## the reaction Al(CH3CH(CH2)CH3)2* → Al(CH3CH(CH2)CH3)* + CH3CH(CH2)CH3* on Al/Ni-terminated NiAl(110)
optB88-vdW//rev-vdW-DF2 results
remark: this method puts whole depositions too far uphill
ΔE_rxn (species adsorbed separately): 0.46 eV

## Au_2 supported on Si(100)(2×1)-H, two H per dimer (one on each dimer atom), lowest-energy configuration found, surface reaction allowed
r2SCAN+rVV10 results
remark: this method missed its lab check; it reacts with the surface, and a lower structure may well be missing
average adatom–adatom binding energy per atom of the cluster, isolated-adatom reference (positive = attractive): 0.39 eV
energy per metal atom referenced to the bulk phase of the metal: 1.04 eV
Eb = (E_slab + n E_atom − E_cluster/slab)/n: 2.78 eV

## low-density amorphous structure of InGaZnO4 at 5.24 grams per cubic centimetre, O atom (bonded to 2 In and 1 Ga at 1.83 to 2.19 Å), quenched, defect-free, sample ID 4
r2SCAN with semicore states results
remark: such values missed their lab check; a learned potential made the glass
¹⁷O quadrupolar coupling constant C_Q: 3.32 MHz

## Ti substituting for Al at the Σ5 (310)[001] symmetric tilt grain boundary in θ-CuAl2, most stable site, one solute atom per 0.91 nm²
r2SCAN results
shortest Ti–Al interatomic distance involving the solute: 2.71 Å
shortest Ti–Cu interatomic distance involving the solute: 2.93 Å
net atomic charge of the Ti solute (Bader): 1.09 e
volume of the Voronoi polyhedron around the Ti solute: 17.3 Å^3

## the reaction MoF6* + B* → MoF5* + BF* on Mo(321)
harmonic transition-state theory on r2SCAN+rVV10//rev-vdW-DF2 results
remark: the same calculation in rev-vdW-DF2 missed its lab check on barriers; only an estimate, as no saddle converged; a reactant or product has no intact minimum
common logarithm of the rate constant of the back reaction in s⁻¹ per site, at 300 °C and unit coverages: -14.4

## reaction Rh(cod)(Cp)* → Rh(cyclo[CH2CH2CHCHCH2CHCHCH])(Cp)* + H* on Rh(111) precovered with 5.1 H per nm², 1.57 nm² cell, cod: 1,5-cyclooctadiene
harmonic transition-state theory on r2SCAN+rVV10//rev-vdW-DF2 results
remark: the same calculation in rev-vdW-DF2 missed its lab check on clean surfaces' barriers; any barrier to entering the layer is left out; the slab's lower magnetic state isn't used; may be too fast, as any rise to the separated fragments isn't counted
log10 of the unblocked reaction probability per gas-surface encounter at 300 °C (no blocking by the layer): 0.0

## alpha-aluminum oxide, Br at the O position, 1×10²⁰ cm⁻³ of defects in the +1 charge state, neglecting phonon-carrier scattering
r2SCAN + T-matrix and Boltzmann transport results
remark: this method missed its lab check on dopants that give free carriers; the defect's scattering is probably a little low
in-plane (⊥ c) lattice thermal conductivity at room temperature: 28.4 W/(m·K)
lattice thermal conductivity along the c axis at room temperature: 29.4 W/(m·K)

## coherently strained Re film on a WS2 monolayer, 3-ML overlayer
r2SCAN+rVV10 results
surface work function: 4.52 eV
shortest distance between the first layer and substrate S atoms: 2.37 Å
QTAIM (Bader) charge per atom of the first layer: 0.02 e
layer-resolved Hirshfeld spin moment per atom of the top layer, absolute value: 0.00 Bohr magnetons
top-layer d-band centroid relative to the Fermi energy: -0.68 eV